Computed values

v2-sregTM run on D022 TaPd3 in I4/mmm, +1.2% uniaxial strain along [100] finished: density of states within about 0.2 eV of the Fermi level = 0.362 states/eV per atom, mean Fermi velocity = 5.272 10⁵ m/s
r2SCAN run on TaW2 in Cmmm, No. 65 finished: density of states within about 0.2 eV of the Fermi level = 0.420 states/eV per atom, Drude plasma energy (mean over directions) = 6.971 eV, resistivity times mean free path, ρλ (mean over directions) = 9.564 10⁻¹⁶ Ω m²
SevenNet-0 (machine-learned potential) run on AgGa4InSe4Te4 in P-42m, No. 111 finished: volume = 29.6 Å³ per atom
PET-OMAD-S (machine-learned potential) run on BrCaHO in P6_3mc, No. 186 (remark: without LO-TO splitting) finished: top optical phonon = 3556 cm⁻¹